Computed values

an unsupported (110) nanosheet comprising 8 cationic layers of orthorhombic Pca21-HfO2 (polar c axis, +3% in-plane biaxial strain, unpassivated) was studied in one-shot HSE06 on r²SCAN+rVV10 orbitals and geometries (remark: not checked against measurements), where its surface formation energy (mean of both faces, relative to the equally strained crystal) equals 1.52 J/m^2, its energy relative to the unstrained bulk monoclinic (P21/c) phase equals 601.5 meV per cation and its excess energy of the equally strained parent bulk over the zero-strain bulk monoclinic polymorph (P21/c) equals 143.8 meV per cation.